* beta-trisilicon tetranitride [P6<sub>3</sub>/m, #176], C incorporated on the Si sublattice neighboring a N vacancy, q = +3, point group Cs: RPBE at r2SCAN's lattice ⟨d(C–N)⟩ over 3 N neighbors of the defect C 1.394 Å